Task: estimate the MACE-MPA-0 (machine-learned potential) result for SrSnO3 (P4/mbm) (+1.6% biaxial strain in the (001) plane).
Answer: elastic strain energy 5.281 meV/atom and mean in-plane stress σ∥ (positive = tensile) 3.772 GPa

Task: estimate the SevenNet-0 (machine-learned potential) result for Sr2CrCoO6 (P4/mmm, no. 123).
Answer: softest optical mode frequency at q = 0 (negative if unstable) -280.9 cm^-1

Q: What does LDA give for AgScF4 (R-3m, no. 166)?
A: The cell volume per atom is 12.2 Å3/atom.

Task: estimate the r²SCAN result for TiO2-II (Pbcn, no. 60) (-2% uniaxial strain along [010]).
Answer: hole conductivity effective mass (directional harmonic mean) 2.004 m_e, elastic strain energy 3.230 meV/atom and uniaxial stress (tension positive) -4.784 GPa
In the lab, unstrained TiO2 (anatase, I41/amd) shows a hole mass of 0.8 m_e.

Q: What does GGA-PBEsol give for InGaZnO4 (R3m, no. 160) (+2% uniaxial strain along [11-20], other dimensions held)?
A: The elastic strain energy is 3.238 meV/atom and the uniaxial stress (tension positive) is 4.752 GPa.

Q: What does TPSS give for theta-Al2O3 (C2/m) (+1.5% biaxial strain in the (001) plane, other dimensions held)?
A: The calculated Eg (direct) is 4.514 eV.
In the lab, unstrained Al2O3 (sapphire, R-3c) shows a band gap of 8.86 eV (perpendicular orientation).

Task: estimate the RPBE result for Ba3LaBi2 (Immm) (remark: doubtful: it includes the strain energy of another functional's geometry).
Answer: enthalpy of formation -0.67 eV atom⁻¹

Task: estimate the PBE+U result for Na14MnCoO9 (P3, no. 143).
Answer: cell volume per atom 14.6 Å3/atom

Q: What does PBE+SOC give for a sheet of GaSe (+3% uniaxial strain in its plane, at right angles to a shortest lattice vector, other dimensions held)?
A: The ionization potential is 5.74 eV.

Q: What does LDA give for YTaO4 (I-4m2)?
A: The softest optical mode frequency at q = 0 (negative if unstable) is 49.83 cm^-1, the mean high-frequency relative permittivity is 4.526, the directionally averaged long-wavelength refractive index is 2.127 and the birefringence (ne − no) is -0.109.

Task: estimate the LDA (VWN) result for Ti3Cu (Pm-3n, no. 223) (on the lattice of Ti3Au).
Answer: calculated band gap 0.00 eV

Task: estimate the PBE+U result for Eu2Cr2MoSi4 (P21/c, no. 14).
Answer: cell volume per atom 17.4 Å3/atom